DFT results

amorphous HfO2 with 6.7 OH per nm², reaction [C5H7O2]* + Ru(tmm)(CO)3 → [C5H7O2]Ru(tmm)(CO)2* + CO (Ru(tmm)(CO)3 = tricarbonyl(trimethylenemethane)ruthenium) at a full inhibitor layer of acetylacetone (enol) (bound by Hacac + OH* → C5H7O2* + H2O; 3.3 per nm²), less one molecule per cell,, 1.19 nm² cell, gas at 10 Pa by transition-state theory on optB88-vdW//r2SCAN+rVV10 (remark: not checked against measurements; one patch of a glass that a learned potential made; with estimated vibrations) => EA (Arrhenius) for volatile product desorption at 250 °C 0.17 eV, log10 k_des (k_des in s⁻¹) for the gaseous product at 250 °C 12.3
methylated amorphous SiO2 (a model of SiOCH), with 2.8 Si-CH3 and 1.4 OH per nm², reaction O-H* + Ru(EtCp)(dmpd) → O-Ru(EtCp)* + Hdmpd (Ru(EtCp)(dmpd) = (2,4-dimethylpentadienyl)(ethylcyclopentadienyl)ruthenium), 1.45 nm² cell, gas at 10 Pa by transition-state theory on rev-vdW-DF2//r2SCAN+rVV10 (remark: not checked against measurements; one patch of a glass that a learned potential made; the slab may have a lower form) => EA (Arrhenius) for volatile product desorption at 250 °C 1.60 eV, log10 k_des (k_des in s⁻¹) for the gaseous product at 250 °C 4.3
amorphous Al2O3 film surface with an areal OH density of 7.2/nm², reaction O-H* + GaMe3 → O-GaMe2* + CH4 (GaMe3 = trimethylgallium) at a full inhibitor layer of aniline (bound by aniline + OH* → C6H6N* + H2O; 4.5 per nm²), less one molecule per cell,, surface cell area 1.11 nm², p = 10 Pa by transition-state theory on HSE06-D3(BJ)//r2SCAN+rVV10 (remark: not checked against measurements; one patch of a glass that a learned potential made; the slab has a lower form; with estimated vibrations) => EA (Arrhenius) for volatile product desorption at 250 °C 0.09 eV, log10 k_des (k_des in s⁻¹) for the gaseous product at 250 °C 11.7
amorphous Si3N4 film surface with NH2 and NH site densities of 4.3 and 4.3 nm⁻², respectively, reaction N-H* + SiMe3(NMe2) → N-SiMe3* + HNMe2 (SiMe3(NMe2) = (dimethylamino)trimethylsilane), surface cell area 1.16 nm², p = 10 Pa by transition-state theory on ωB97M-V//r2SCAN+rVV10 (remark: not checked against measurements; its edge-sharing tetrahedra may be unusually reactive; one patch of a glass that a learned potential made; the slab has a lower form) => EA (Arrhenius) for volatile product desorption at 250 °C 0.44 eV, log10 k_des (k_des in s⁻¹) for the gaseous product at 250 °C 11.7